First-principles data

[r²SCAN+rVV10] TlHg3O2F3 (space group Cm): formation energy = -1.17 eV/atom
[r²SCAN+rVV10] BaMnSb2 (space group Imm2, no. 44): formation energy = -0.82 eV/atom
[optB86b-vdW] PbSnS2 (space group Pmn21): formation energy = -0.54 eV/atom
[r²SCAN+U] MnMo2O4 (space group Cmcm, no. 63): formation energy = -1.91 eV/atom
[DFT-r2SCAN] NaLa2Cu3P3 (space group P63/mmc, no. 194): formation energy = -0.93 eV/atom
[DFT-r2SCAN] NaTiNSe (space group Pmmn, no. 59): formation energy = -1.46 eV/atom
[DFT-PBE] CaSm3H6 (space group R-3m, no. 166): formation energy = -0.57 eV/atom
[r²SCAN+U+rVV10] LiMoO2 (space group R-3m, no. 166): formation energy = -2.07 eV/atom
[DFT-r2SCAN] IrOsO4 (space group I41md, no. 109): formation energy = -1.02 eV/atom
[r²SCAN+U] Cs9Mn5F24 (space group I4/mmm): formation energy = -2.98 eV/atom
[PBE+U] LiCrVO3 (space group C2/m): formation energy = -2.27 eV/atom
[DFT-r2SCAN] Ba2SnP4 (space group I-42d, no. 122): formation energy = -0.81 eV/atom